Crystal  Case  Method  Remark  Shortest bond length Ru-Ru [Å]  Longest bond length Ru-Ru [Å]  Bond length Ru-F (to the adsorbate) [Å]
Ru(0001), with a quarter layer of O in hcp hollows (2×2)  surface Ru atom (bonded to 9 Ru, and to F of the adsorbate; 1.2 Å below the adsorbate-free surface's top heavy atom) beside reacted NF3 (split into FN (on Ru) and 2 × F (on Ru)), coverage 0.99 per nm²  r2SCAN+rVV10  other products may be lower  2.56  2.73  1.91